Crystal, Case, Method, Remark, "Zero-point energy correction to the forward activation energy, with hydrogen [eV]", ZPE correction to the forward barrier (D) [eV], ΔZPE‡_rev (H) [eV], "Zero-point vibrational energy correction to the reverse activation barrier, deuterium isotope [eV]", ZPE correction to ΔE_rxn with ordinary hydrogen (protium) [eV], ZPE correction to the reaction energy (D) [eV]
first-layer C_Si antisite with one dangling bond and three C nearest neighbors close to the SiO2 interface on the polar surfaces of 4H-SiC (model 4), "0.9 Å into the 4H-SiC from interface 1, the Si face, (0001), of 4H-SiC against SiO2, total charge -1, reaction: C-H + H in a bond of the channel → bare C + H2", r2SCAN, one path at one site in one model; the bonds that change differ from those named; only H's modes are counted; the same calculation in HSE06 missed its lab check, -0.211, -0.149, -0.021, -0.015, -0.189, -0.134